Calculated properties

Calculations on a (010) slab of löllingite (FeAs2) (17.6 Å thick) with rSCAN (remark: doubtful) yield a valence band maximum below the vacuum level of 5.12 eV. Calculations on monoclinic NiRuSi2 (space group P2_1, no. 4) with PET-OMat-S (machine-learned potential) yield a formation enthalpy of -0.59 eV/atom. Calculations on the (100) surface of MnCoB2 (space group Pmn21) (4.5 Å film) with SevenNet-0 (machine-learned potential) yield a specific surface energy of 2.73 J/m2. With revTPSS, we obtain for H4MnO2Br2 (space group C2/m) (remark: not the ground state) a magnetization M of 0.56 μ_B/atom. Calculations on a two-dimensional (2D) nanosheet of 3R-TaS2 (5-layer stack) with DFT-PBE yield a computed band gap Eg of 0.00 eV. Calculations on the (100) surface of WCrSi4 (space group Cmmm) (6.7 Å film) with DFT-PBE (remark: doubtful) yield a mean nearest-neighbor separation of 2.486 Å, a film thickness (nucleus to nucleus) of 4.644 Å and a minimum distance between any two atoms of 2.423 Å. Calculations on SrTiO3 (space group P4mm) with DFT-PBEsol yield an average ε∞ of 6.264 and a long-wavelength refractive index n∞ averaged over polarisation directions of 2.503. In experiments on SrTiO3 (cubic, Pm-3m), the refractive index is 2.41 (mean index). In experiments on SrTiO3 (perovskite, Pm-3m), the electronic permittivity is 5.2. Calculations on orthorhombic TiGeSi (space group Fdd2, no. 43) with DFT-PBEsol yield a formation enthalpy of -0.57 eV/atom.